Simulation summary

r2SCAN with half a core hole predicts that an O atom (neighbours Ga at 1.84 Å (which has 4 O), Zn at 1.98 Å (4 O), Zn at 2.15 Å (4 O), In at 2.20 Å (5 O)) in amorphous InGaZnO4 quenched at 270 K/ps (no defects, quench #2, broadening = 1 eV, energy calibrated to expt. ZnO peak) (remark: not checked against measurements; a learned potential made the glass) has a peak absorption cross section at the oxygen K edge (1st peak out of 4) of 1.02 Mb, an O K-edge XANES peak height (absolute cross section, 2nd of 4 peaks) of 1.15 Mb, an oxygen K-edge X-ray absorption cross section at peak 3 of 4 of 0.64 Mb and an O K-edge NEXAFS peak height (absolute cross section, 4th of 4 peaks) of 0.47 Mb.